PBEsol gives W on Ni's site in NiSi2 (Fm-3m) (remark: not checked against measurements) an isotropic elastic dipole (positive for lattice expansion) of 7.9 eV.

r2SCAN gives an additional aluminum atom in the amorphous TiSi matrix (relaxation started from the biggest holes in the network, averaged over sites) (remark: this method missed its lab check; a learned potential made the glass; other atoms move most in some hops; some hops don't start from their lowest state; single hops understate the barrier to diffusion) a lowest barrier for a single hop of 1.05 eV and a solution energy at the saddle point of the lowest-barrier hop, relative to bulk Al of 1.62 eV.

LAK with a full core hole on r2SCAN geometries predicts that an O atom (neighbours Zn at 1.93 Å (which has 4 O), Zn at 2.01 Å (4 O), In at 2.17 Å (5 O), In at 2.43 Å (5 O)) in amorphous InGaZnO4 of low density (5.53 g/cm³) (defect-free, quenched sample 1, 1 eV broadening, energy scale calibrated to ZnO's measured peak) (remark: not checked against measurements; a learned potential made the glass) has an O K-edge absorption cross section at the 1st of 2 peaks of 0.93 Mb and an O K-edge absorption cross section at the 2nd of 2 peaks of 0.54 Mb.

r2SCAN predicts that the carbon–carbon complex ($\mathrm{C_{Si}}$–$\mathrm{C_{Si}}$) in beta-Si$_3$N$_4$ (q = -2) (remark: such values missed their lab check) has a Si 2p binding energy shift relative to defect-free bulk in the initial-state approximation (single atom 3.0 Å from the defect centre) of -0.50 eV, an initial-state E$_B$(defective) − E$_B$(pristine) for Si 2p, averaged over 2 atoms 3.2 Å from the defect center of -0.58 eV, an initial-state E$_B$(defective) − E$_B$(pristine) for N 1s, averaged over 2 atoms 3.4 Å from the defect center of -3.25 eV, an initial-state E$_B$(defective) − E$_B$(pristine) for Si 2p, averaged over 2 atoms 4.3 Å from the defect center of -1.77 eV, an initial-state E$_B$(defective) − E$_B$(pristine) for Si 2p, averaged over 2 atoms 4.4 Å from the defect center of -1.84 eV and a N 1s binding energy shift relative to defect-free bulk in the initial-state approximation (single atom 5.0 Å from the defect centre) of -1.04 eV.

r2SCAN+rVV10 gives the reaction Si-H* + SiMe3Cl → Si-Cl* + SiHMe3 (ligand's swap with surface hydrogen) on H-terminated Si(100)-(2×1) with one H per dimer atom (in-plane supercell area 1.18 nm²) (remark: the saddle covers only part of the step) a zero-point energy correction to the activation energy from the adsorbed state of -0.02 eV and a zero-point vibrational energy (ZPVE) correction to the TS energy, relative to the separated reactants of 0.00 eV.

r2SCAN+rVV10 gives a C atom (in CO; bonded to O, and to Ni of the surface) of reacted Mo(CO)6 (split into C5MoO5 (on Al and Ni) and CO (on Ni)) on clean NiAl(110) (adsorption density 1.08 nm⁻²) (remark: other products may be lower) a length of the C–O bond of 1.15 Å, a d(C–Ni_surf) of 1.75 Å and a height above the topmost non-hydrogen atom of the adsorbate-free surface of 1.8 Å.

r2SCAN+rVV10 predicts that an unsupported (010) nanosheet comprising 6 cationic layers of orthorhombic Pca21-HfO$_2$ (bulk P ∥ c, 1×2 cell, adsorbate-free) (remark: this method missed its lab check) has an interlayer relaxation between cation layers 1 and 2 relative to the bulk (numbered from the surface, averaged over both faces) of -3.4 %, an interlayer relaxation between cation layers 2 and 3 relative to the bulk (numbered from the surface, averaged over both faces) of 0.2 % and an interlayer relaxation between cation layers 3 and 4 relative to the bulk (numbered from the surface, averaged over both faces) of -0.6 %.

HSE06 (relaxed in HSE06) predicts that F_O in amorphous Ga-Zn oxide (Ga:Zn = 1:2) (O site originally coordinated by two Ga at 1.83 and 1.85 Å and one Zn at 1.99 Å) (remark: a learned potential made the glass; not checked against measurements; one site in one model) has a transition level (+/−) below E$_c$ of -0.43 eV.

scalar-relativistic MP2 predicts that an isolated neutral C–Sn atom pair (ΔE = E$_{pair}$ − ΣE_atom, lowest electronic state identified) (remark: not checked against measurements) has a V(r = 1.6 Å) of -0.603 eV and a V(r = 1.8 Å) of -2.265 eV.

r2SCAN+rVV10 gives the etch step Cl2(g) → Cl (on 1 Pt) + Cl (on 3 Pt) (Cl2 breaking its Cl-Cl bond) on clean Pt(111) (1.07 nm² slab cell) (remark: not checked against measurements; its electronic state is in doubt) a ΔE from the separated reactants to the product of -3.09 eV.

r2SCAN predicts that the hcp Ru(0001) / 7 atomic planes of N-terminated rock-salt TiN(111) / CsCl-type RuAl(110) junction (listed from the bottom up, matched at 12:10:6 surface cells, strained by up to 3.8%, each crystal's close-packed rows turned from the last one's by 27° then 21°) (remark: an idealized interface) has an interlayer spacing between the lower Ru and the TiN of 1.75 Å, a smallest ruthenium-nitrogen distance between the lower Ru and the TiN of 1.96 Å and a smallest ruthenium-titanium distance between the lower Ru and the TiN of 2.86 Å.

PBEsol gives a single Pd adatom on the Si-terminated surface of the MnP-type PdSi(011) slab (ideal bulk truncation, energetically most favorable termination) (remark: not checked against measurements; this ideal face wouldn't be stable in equilibrium) an effective formation energy at 300 °C relative to the stoichiometric bulk crystal of 1.22 eV.

r2SCAN on r2SCAN+rVV10 geometries predicts that a surface Ti atom (bonded to 8 Si, and to F of the adsorbate; 0.1 Å above the adsorbate-free surface's top heavy atom) beside intact adsorbed MoF6 on bare TiSi$_2$ (001) substrate (C54 phase) (adsorption density 0.64 nm⁻²) (remark: the thin slab distorts; the surface is metastable, as it has a lower form; partly dissociated, with a bond stretched by over 18%; at best metastable, as a reacted form is lower; a bond of the surface opens) has a ground-state Bader charge of Ti of 1.41 e and a Bader charge of Ti with the core hole (hole charge included) of 1.01 e.

r2SCAN+rVV10 gives a perovskite (SrTiO$_3$)_4 cell with 1 H inserted interstitially and Ga occupying 1 of the Ti positions (min-energy config. found, stress = 0, SG Pm, axes a$_{pc}$ ≤ b$_{pc}$ ≤ c$_{pc}$) (remark: not checked against measurements; the cell is polar, so this may be a frozen ferroelectric's response; omits the quantum motion that keeps real SrTiO3 non-polar; includes local shifts around the defects) a P$_{ionic}$ from formal oxidation states of 12.1 μC cm⁻².

PBEsol gives an anatase TiO$_2$ supercell of 12 formula units with 2 Ti replaced by Al and 1 O vacancy (lowest-energy configuration in the search, zero-stress geometry, symmetry C2/m, a ≤ b along the parent anatase axes) (remark: the same calculation in PBEsol on the r2SCAN+rVV10 structure missed its lab check) an aa component of the electronic dielectric tensor of 5.83, an ion-clamped dielectric constant along b of 5.58 and a c-axis electronic dielectric constant of 5.59.

r2SCAN+rVV10 gives the reaction MoCl5 → MoCl4* + Cl* at a full inhibitor layer of trichloro(propyl)silane (bound by Si(nPr)Cl3 + H* → SiC3H7Cl2* + HCl; 2.7 per nm²), less one molecule per cell, on amorphous Al$_2$O$_3$ surface with an OH density of 7.2 nm⁻² (in-plane cell area 1.11 nm²) (remark: one patch of a glass that a learned potential made; the slab has a lower form) a reacting Mo–O bond distance at the saddle point of 2.07 Å, a reacting Cl–Al bond distance at the saddle point of 2.46 Å and a reacting Mo–Cl bond distance at the saddle point of 2.93 Å.